{"formula": "CdTe", "sg": "Pmmn", "case": "(001)-oriented surface, 13.8 Å film", "xc": "r²SCAN", "mean distance to the closest neighbouring atom [angstrom]": 2.778, "vertical distance between the film's topmost and bottommost nuclei [angstrom]": 9.805, "min. internuclear distance [angstrom]": 2.694}
{"formula": "PtBi2Se", "sg": "R-3m", "case": "Te substituting for Se, 1 in 7", "xc": "DFT-LDA", "remark": "doubtful: it includes the strain energy of another functional's geometry", "substitution energy [eV]": 0.3}
{"formula": "WAl12", "sg": "Im-3", "case": "V substituting for W, 1 in 4", "xc": "BEEF-vdW", "remark": "doubtful", "near-Fermi-level density of states (DOS, window half-width ≈ 0.4 eV) [states/eV per atom]": 0.380}
{"formula": "Zn2Cu4Y", "sg": "I4/mmm", "case": "(101)-oriented surface, 11.6 Å film", "xc": "vdW-DF3-opt1", "remark": "doubtful: it includes the strain energy of another functional's geometry", "surface energy σ [J/m2]": 1.7}
{"formula": "MnKF6", "sg": "R-3m", "xc": "r²SCAN", "total magnetic moment per atom [Bohr magnetons per atom]": 0.2}
{"formula": "MgIrPtZn", "sg": "F-43m", "case": "neutral Mg-on-Ir antisite, 32-atom cell", "xc": "HSE", "near-Fermi-level density of states (DOS, window half-width ≈ 0.4 eV) [states/eV per atom]": 0.175}
{"formula": "ordered W0.5Mo0.5Rh", "sg": "Pmm2", "case": "neutral Rh_Mo, 32-atom cell", "xc": "r²SCAN", "average outward displacement of the defect's nearest neighbors [angstrom]": -0.011, "displacement d_max of the most displaced host atom [angstrom]": 0.034}
{"formula": "BiInMg", "sg": "F-43m", "xc": "r²SCAN", "cell parameter a [angstrom]": 7.057}